DFT-r2SCAN gives the rubidium beryllium hydride Rb4BeH6 (No. 8) a heat of formation of -0.27 eV atom⁻¹.
r²SCAN+rVV10 shifted to the HSE06 gap gives the calcium magnesium copper antimonide Ca3Mg2Cu2Sb4 (No. 164) a calculated absorption onset relative to the band gap of 1.18 eV, an absorption threshold for vertical transitions at α = 10 μm⁻¹ of 2.28 eV, a direct absorption coefficient at 589 nm of 3.7 per μm and a limiting efficiency of a 0.5-micrometre-thick solar cell based on the direct absorption spectrum of 5.8 %.